Formula & Symmetry & System & Functional & Remark & Result \\
\hline
trigonal Pd$_3$Co$_{11}$ & P3m1 & - & SevenNet-l3i5 (machine-learned potential) & - & C44 60.56 GPa; Poisson's ratio (Voigt–Reuss–Hill average) 0.356 \\
YScRuAg & P4mm & (110) surface, 9.3 Å film & HSE12s+SOC & - & WF 3.62 eV \\
MgZr3Pt2PdAl2 & Amm2 & (110) surface, 5.2 Å film & PET-OMAD-S (machine-learned potential) & - & surface energy σ 1.86 J m-2 \\
orthorhombic Al$_6$As$_5$Sb & Pmm2 & $\mathrm{Sb_{As}}^{0}$ (site 2 of 3), pure-element reservoirs, 72-atom supercell & DFT (PBEsol) & - & defect formation energy 0.82 eV \\
orthorhombic CrCa$_3$N$_3$ & Cmcm & - & DFT (r2SCAN) & doubtful: differences from other cells or methods may come from unequal k-meshes, smearings or other settings & largest on-site spin moment 0.779 μ_B \\
(101) tetragonal In$_4$ZrSc$_5$ surface & P4/mmm & t$_{film}$ = 9.7 Å & DFT-LDA & doubtful: it includes the strain energy of another functional's geometry & surface energy σ 1.54 J m-2 \\
(010) monoclinic AlCoLa surface & P2$_1$/c & t$_{film}$ = 8.8 Å & r2SCAN+rVV10 & - & average DOS within approximately ±0.2 eV of the Fermi level 0.666 states/eV per atom \\
monoclinic ordered LiSn$_{0.5}$Ge$_{0.5}$S$_2$ & Cm & $\mathrm{Ga_{Ge}}$, 1/4 substitution & DFT (r2SCAN) & - & substitution energy -0.07 eV \\
orthorhombic Ga$_2$CuAgSe$_4$ & Amm2 & - & hybrid DFT (HSE06) & - & volume 23.6 Å^3/atom \\
(110) tetragonal NbTi surface & P4/nmm & t$_{film}$ = 9.2 Å & DFT-LDA & - & average DOS within approximately ±0.2 eV of the Fermi level 1.726 states/eV per atom \\
tetragonal ordered Mg$_{0.5}$Cd$_{0.5}$Se & P$\bar{4}$m2 & - & DFT-LDA & - & calculated largest energy gap near the Fermi level 1.280 eV; calculated energy of the lowest unoccupied state relative to the highest occupied state 1.280 eV \\
tetragonal Ga$_3$AgPt$_4$Ca$_2$ & P$\bar{4}$m2 & $\mathrm{Vac_{Ga}}^{0}$ (8-fold site), pure-element reservoirs, 30-atom supercell & DFT (r2SCAN) & - & defect formation energy 1.49 eV \\